Q: What does r2SCAN+rVV10 give for NaTeI4 (space group I-4m2, No. 119)?
A: The nearest-neighbour bond length d(Te–I) is 2.94 Å and the nearest-neighbour bond length d(Na–I) is 3.09 Å.

Q: What does r2SCAN meta-GGA give for HfSc2C2 (space group R-3m, No. 166)?
A: The nearest-neighbour bond length d(Sc–C) is 2.24 Å and the nearest-neighbour bond length d(Hf–C) is 2.35 Å.

Q: What does r2SCAN+rVV10 give for La6Ge2BiSe3 (space group C2/m, No. 12)?
A: The nearest-neighbour bond length d(La–Ge) is 3.04 Å, the nearest-neighbour bond length d(La–Se) is 3.07 Å and the nearest-neighbour bond length d(La–Bi) is 3.19 Å.

Q: What does r2SCAN meta-GGA give for In4CaSr2Ba (space group R-3m, No. 166)?
A: The nearest-neighbour bond length d(Ca–In) is 3.36 Å, the nearest-neighbour bond length d(Sr–In) is 3.44 Å and the nearest-neighbour bond length d(Ba–In) is 3.58 Å.

Task: estimate the r2SCAN meta-GGA result for Ca2Ni4Ge3P (space group P-4m2).
Answer: nearest-neighbour bond length d(Ni–Ge) 2.32 Å, nearest-neighbour bond length d(Ni–P) 2.32 Å and nearest-neighbour bond length d(Ca–Ge) 3.10 Å

Q: What does r2SCAN meta-GGA give for dhcp Pd (space group P63/mmc)?
A: The Pd–Pd nearest-neighbor distance is 2.76 Å.

Q: What does r2SCAN meta-GGA give for Zr3IrPd (space group Cmcm)?
A: The nearest-neighbour bond length d(Zr–Ir) is 2.82 Å and the nearest-neighbour bond length d(Zr–Pd) is 2.84 Å.

Q: What does r2SCAN meta-GGA give for EuBa2O4 (space group I4/mmm, No. 139)?
A: The nearest-neighbour bond length d(Eu–O) is 2.19 Å and the nearest-neighbour bond length d(Ba–O) is 2.53 Å.

Q: What does r2SCAN meta-GGA give for FeMn3 (space group Immm, No. 71)?
A: The nearest-neighbour bond length d(Mn–Fe) is 2.54 Å.

Q: What does r2SCAN meta-GGA give for CaBi2SnO8 (space group Cmmm)?
A: The nearest-neighbour bond length d(Sn–O) is 2.04 Å, the nearest-neighbour bond length d(Bi–O) is 2.06 Å and the nearest-neighbour bond length d(Ca–O) is 2.27 Å.

Q: What does r2SCAN meta-GGA give for AuLi7N2 (space group Cmmm, No. 65)?
A: The nearest-neighbour bond length d(Li–N) is 1.92 Å and the nearest-neighbour bond length d(Li–Au) is 2.79 Å.

Q: What does r2SCAN meta-GGA give for Au3MoTi4 (space group P4/mmm, No. 123)?
A: The nearest-neighbour bond length d(Ti–Mo) is 2.69 Å and the nearest-neighbour bond length d(Ti–Au) is 2.81 Å.

Task: estimate the r2SCAN meta-GGA result for Ga3V4Ti2C3 (space group C2/c, No. 15).
Answer: nearest-neighbour bond length d(V–C) 2.01 Å, nearest-neighbour bond length d(Ti–C) 2.11 Å and nearest-neighbour bond length d(V–Ga) 2.71 Å

Task: estimate the r2SCAN meta-GGA result for La2ScRhO6 (space group P21/c).
Answer: nearest-neighbour bond length d(Rh–O) 2.05 Å, nearest-neighbour bond length d(Sc–O) 2.07 Å and nearest-neighbour bond length d(La–O) 2.41 Å

Q: What does r2SCAN meta-GGA give for Cu3Pd5 (space group Cmmm, No. 65)?
A: The nearest-neighbour bond length d(Pd–Cu) is 2.60 Å and the Pd–Pd nearest-neighbor distance is 2.68 Å.

Q: What does r2SCAN meta-GGA give for UNiS3 (space group Pnma, No. 62)?
A: The nearest-neighbour bond length d(Ni–S) is 2.23 Å and the nearest-neighbour bond length d(U–S) is 2.78 Å.

Task: estimate the r2SCAN meta-GGA result for InPd6W (space group P4/mmm, No. 123).
Answer: Pd–Pd nearest-neighbor distance 2.72 Å, nearest-neighbour bond length d(W–Pd) 2.72 Å and nearest-neighbour bond length d(Pd–In) 2.78 Å

Q: What does r2SCAN meta-GGA give for BiPt9Sc2 (space group P4/mmm, No. 123)?
A: The Pt–Pt nearest-neighbor distance is 2.79 Å, the nearest-neighbour bond length d(Sc–Pt) is 2.80 Å and the nearest-neighbour bond length d(Pt–Bi) is 2.84 Å.

Task: estimate the r2SCAN meta-GGA result for Pb3AgZr5 (space group P63/mcm, No. 193).
Answer: nearest-neighbour bond length d(Zr–Ag) 2.89 Å, Zr–Zr nearest-neighbor distance 2.99 Å and nearest-neighbour bond length d(Zr–Pb) 3.00 Å

Q: What does r2SCAN+rVV10 give for HfNp2Rb3S6 (space group C2/m, No. 12)?
A: The nearest-neighbour bond length d(Hf–S) is 2.61 Å, the nearest-neighbour bond length d(Np–S) is 2.81 Å and the nearest-neighbour bond length d(Rb–S) is 3.23 Å.

Q: What does r2SCAN+U give for AmFe2CaO6 (space group P21, No. 4)?
A: The nearest-neighbour bond length d(Fe–O) is 1.95 Å, the nearest-neighbour bond length d(Am–O) is 2.20 Å and the nearest-neighbour bond length d(Ca–O) is 2.31 Å.

Q: What does r2SCAN meta-GGA give for ZnIr2Hf (space group P4/mmm, No. 123)?
A: The nearest-neighbour bond length d(Hf–Ir) is 2.73 Å and the nearest-neighbour bond length d(Ir–Zn) is 2.73 Å.

Task: estimate the r2SCAN meta-GGA result for Ti5WAl4 (space group P4/mmm).
Answer: nearest-neighbour bond length d(Ti–Al) 2.74 Å and nearest-neighbour bond length d(Ti–W) 2.74 Å

Q: What does r2SCAN meta-GGA give for TiZrC (space group Pmmn, No. 59)?
A: The nearest-neighbour bond length d(Ti–C) is 2.14 Å and the nearest-neighbour bond length d(Zr–C) is 2.25 Å.